Calculations on orthorhombic Hf1 Sn1 Te4 [Imma, #74] with GGA-PBEsol yield an average DOS within approximately ±0.4 eV of the Fermi level of 0.503 states/eV per atom. With WC, we obtain for rock-salt CdSe (starting from the Pmmn structure) (remark: doubtful) an average DOS within approximately ±0.4 eV of the Fermi level of 0.186 states/eV per atom. With SCAN, we obtain for monoclinic Co1 Mo2 Ni1 Si8 [P2/m, #10] an average DOS within approximately ±0.4 eV of the Fermi level of 0.292 states/eV per atom. With WC, we obtain for monoclinic N6 Nb3 Ta2 Ti1 [Cm, #8] (+2.25% shear, axes [001] and [010]) an average DOS within approximately ±0.4 eV of the Fermi level of 0.354 states/eV per atom. Calculations on trigonal C1 Ta1 [P3m1, #156] with rev-vdW-DF2 yield an average DOS within approximately ±0.4 eV of the Fermi level of 0.418 states/eV per atom. With LDA, we obtain for rhombohedral C5 Hf8 [R-3m, #166] an average DOS within approximately ±0.4 eV of the Fermi level of 0.422 states/eV per atom. Calculations on RuZrMo4N6 [P3m1] (on the lattice of HfZrMo4N6) with GGA-PBE yield an average DOS within approximately ±0.4 eV of the Fermi level of 0.569 states/eV per atom. Calculations on Mo5B2Si T2 phase (at a pressure of 10 GPa) with r²SCAN yield an average DOS within approximately ±0.4 eV of the Fermi level of 0.565 states/eV per atom.